Q: What does GGA-PBEsol give for tetragonal Hf₃Sr₄O₁₀ (I4/mmm, No. 139) (+1% (110) biaxial strain)?
A: The m_h* (harmonic average over directions) is 1.346 m_e, the strain energy per atom is 2.290 meV/atom and the ⟨σ_∥⟩ (tension positive) is 2.741 GPa.

Q: What does SCAN give for monoclinic ordered GaSe₀.₇₅S₀.₂₅ (Cm, No. 8) (shear strain of +0.75% between the [010] and [100] directions)?
A: The m_h* (harmonic average over directions) is 0.347 m_e.

Q: What does HSE give for monoclinic YGdO₄ (Cm, No. 8) (constrained to the LuYO₄ lattice)?
A: The m_h* (harmonic average over directions) is 1.773 m_e and the largest single-site spin moment (m_max) is 6.840 μB.

Task: estimate the SCAN+rVV10 result for As2O3 (R3m) (-3% uniaxial strain along [1-100], other dimensions held).
Answer: m_h* (harmonic average over directions) 0.937 m_e, strain energy per atom 8.959 meV/atom and axial stress under uniaxial loading (tensile positive) -5.176 GPa

Task: estimate the r²SCAN result for rhombohedral SnPb₄Se₃Te₂ (R3̄m, No. 166) (remark: doubtful).
Answer: m_h* (harmonic average over directions) 0.113 m_e

Task: estimate the r2SCAN+rVV10 result for rhombohedral NbMn₂CuO₆ (R3, No. 146).
Answer: m_h* (harmonic average over directions) 3.514 m_e and largest single-site spin moment (m_max) 4.182 μB

Q: What does LDA give for monoclinic C₄H₃Cl₂NS (P2₁/c, No. 14) (P = 1.5 GPa)?
A: The m_h* (harmonic average over directions) is 1.993 m_e.

Task: estimate the r2SCAN+D3(BJ) result for bismuthinite (Bi₂S₃) (Pnma, No. 62) (-3% [001] uniaxial strain).
Answer: m_h* (harmonic average over directions) 0.791 m_e, strain energy per atom 4.315 meV/atom and axial stress under uniaxial loading (tensile positive) -1.829 GPa

Task: estimate the r²SCAN result for monoclinic Cu₇InO₄ (C2/m, No. 12).
Answer: m_h* (harmonic average over directions) 1.487 m_e

Task: estimate the rev-vdW-DF2 result for trigonal MoW₂Se₄Te₂ (P3m1, No. 156) (+1.5% (0001) biaxial strain) (remark: doubtful).
Answer: m_h* (harmonic average over directions) 0.999 m_e

Q: What does AM05 give for wurtzite ZnTe (-3% (112̄0) biaxial strain)?
A: The m_h* (harmonic average over directions) is 0.253 m_e.
In experiments on unstrained ZnTe (phase not stated), the hole mass is 0.6 m_e (directional geometric average mass).

Q: What does r²SCAN give for hexagonal AlScCd₄O₇ (P6₃/mmc, No. 194) (constrained to the Zn₄ScAlO₇ lattice) (remark: doubtful)?
A: The m_h* (harmonic average over directions) is 1.115 m_e.

Q: What does GLLB-SC give for orthorhombic ordered GeSe₀.₅Te₀.₅ (Pmn2₁, No. 31)?
A: The m_h* (harmonic average over directions) is 0.234 m_e.

Q: What does r²SCAN give for Cu2B2SSe3 (P1)?
A: The m_h* (harmonic average over directions) is 0.432 m_e and the configurational energy relative to the ordered C2 structure containing 50% unlike pairs is 3.622 meV/atom.

Q: What does rev-vdW-DF2 give for trigonal CuYP₂Se₆ (P3̄1c, No. 163)?
A: The m_h* (harmonic average over directions) is 1.307 m_e.

Q: What does AM05 give for hexagonal AlAgO₂ (P6₃/mmc, No. 194) (remark: doubtful)?
A: The m_h* (harmonic average over directions) is 2.992 m_e.

Q: What does GGA-PBEsol give for monoclinic PbCsH (P2₁/m, No. 11) (remark: doubtful: the gap is so narrow that the bands may be inverted)?
A: The m_h* (harmonic average over directions) is 1.402 m_e.

Q: What does TASK give for orthorhombic Li₂RbBrCl₂ (Immm, No. 71) (+0.8% [010] uniaxial strain) (remark: doubtful)?
A: The m_h* (harmonic average over directions) is 1.871 m_e.

Task: estimate the GGA-PBEsol result for monoclinic TlAsP₂Se₆ (P2₁, No. 4).
Answer: m_h* (harmonic average over directions) 0.843 m_e

Q: What does TM give for orthorhombic MgCuRbS₂ (Cmme, No. 67) (remark: doubtful)?
A: The m_h* (harmonic average over directions) is 0.888 m_e.

Task: estimate the r²SCAN result for cubic HgPtVLi (F4̄3m, No. 216).
Answer: m_h* (harmonic average over directions) 0.301 m_e, shear modulus (VRH average) 31.82 GPa, aggregate Young's modulus Y (VRH) 89.03 GPa, C11 162.6 GPa and C12 139.0 GPa

Q: What does GGA-PBEsol give for K3NaNb4O12 (Im-3m) (-1.2% biaxial strain in the (111) plane) (remark: doubtful: the result may have an error that comes from the set-up or the analysis)?
A: The m_h* (harmonic average over directions) is 1.464 m_e.

Q: What does LDA give for monoclinic GeH₂F₂ (C2/m, No. 12) (remark: doubtful: it relaxed to a cell whose proportions differ from the given one's by over 8%)?
A: The m_h* (harmonic average over directions) is 2.267 m_e.

Q: What does r²SCAN give for triclinic GaAl₃N₃P (P1, No. 1)?
A: The m_h* (harmonic average over directions) is 0.380 m_e and the energy relative to the Pm ordering is -16.00 meV/atom.

Q: What does HLE16 give for monoclinic N (C2/m, No. 12) (P = 0.5 GPa) (remark: doubtful)?
A: The m_h* (harmonic average over directions) is 6.858 m_e.

Q: What does r²SCAN give for moganite (SiO₂) (C2/c, No. 15) (shear strain of +4.5% between the [010] and [001] directions)?
A: The m_h* (harmonic average over directions) is 3.179 m_e, the strain energy per atom is 1.100 meV/atom and the τ is 0.620 GPa.

Q: What does r²SCAN give for HfVO4 (C2/m) (+1.6% biaxial strain in the (001) plane) (remark: doubtful)?
A: The m_h* (harmonic average over directions) is 3.616 m_e.

Q: What does HSE06+D3 give for tetragonal CSe₂ (P4₂/mnm, No. 136) (remark: doubtful)?
A: The m_h* (harmonic average over directions) is 0.932 m_e.

Q: What does GGA-PBEsol give for rhombohedral In₂CdSiO₆ (R3, No. 146) (remark: doubtful)?
A: The m_h* (harmonic average over directions) is 2.500 m_e.

Task: estimate the GGA-PBEsol result for monoclinic In₂HfF₈ (C2/m, No. 12).
Answer: m_h* (harmonic average over directions) 1.370 m_e, shear modulus (VRH average) 11.48 GPa, aggregate Young's modulus Y (VRH) 30.88 GPa, Hill-averaged Poisson ratio 0.345 and isotropic aggregate V_P 3.173 km s⁻¹

Q: What does HLE17 give for MgCdHg2Se4 (R3m)?
A: The m_h* (harmonic average over directions) is 0.220 m_e.

Task: estimate the rVV10 result for monoclinic CH₇N₇O₄ (Pc, No. 7) ((001) plane strained biaxially by +3.6%, remaining dimensions unchanged) (remark: doubtful).
Answer: m_h* (harmonic average over directions) 5.221 m_e